Calculated properties

r2SCAN+rVV10 gives chalcopyrite MgGeAs2(001) covered by tetragonal MgSiAs2(001), coincidence cell 2 a work of separation per unit interface area of 2.26 J m-2, a minimum atom–atom separation across the interface of 2.35 Å and an interface dipole of 0.44 eV.
r2SCAN+rVV10 gives rhombohedral Ti5Al2C3(0001) covered by hexagonal TiB2(0001) a work of separation per unit area of 8.42 J m-2, a closest atomic contact across the interface of 2.42 Å and an interfacial contact potential of 1.37 eV.